Calculated properties

## BeB₇As₇Te (Pmm2, No. 25), temperature: 300
Boltzmann equation in r2SCAN results
r²SCAN-calculated mean κ_ph at 300 K: 203.5 W/(m·K)
lowest directional κ_L at 300 K (r2SCAN, phonon BTE): 53.47 W/(m·K)
max-to-min anisotropy ratio of the phonon thermal conductivity at 300 K from r²SCAN BTE calculations: 5.33
r2SCAN Boltzmann-equation mean phonon linewidth relative to frequency at 300 K: 0.08 %
relative coherence contribution to the lattice thermal conductivity at 300 K (BTE, r2SCAN): 0.04 %

## Nb3V5O20 (P4/n)
r2SCAN+U results
shear modulus: 41 GPa
elastic modulus: 92 GPa

## Ru₃ReMg₄B₁₆ (Pm, No. 6)
Meep, on r2SCAN results
wire-grid extinction ratio (ER) at λ = 248 nm: 37.9 dB
wire grid polarizer transmission (248 nm): 43 %

## D024 ZrPd3 (P63/mmc)
r2SCAN+rVV10 results
calculated band gap: 0.0 eV

## SbBr₄ (Fd3̄m, No. 227)
r2SCAN+rVV10 results
density ρ: 4.25 g/cm^3
energy above the convex hull of competing phases: 125 meV/atom
atomisation energy per atom: 2.15 eV per atom
electronic DOS g(E_F): 0.53 per eV per atom

## Ta3Os (P4/mmm)
DFT-PBEsol results
density ρ: 18.32 g/cm^3
energy above the convex hull of competing phases: 61 meV/atom
electronic DOS g(E_F): 0.36 per eV per atom

## SnZr₅Te₂ (I4/mcm, No. 140)
r2SCAN with the coupling to phonons results
γ (r2SCAN): 37.31 mJ/(mol K²)

## BeMnB₃ (Pmn2₁, No. 31), (110) face, spin-restricted
DFT-r2SCAN results
γ_surf: 2.5 J m⁻²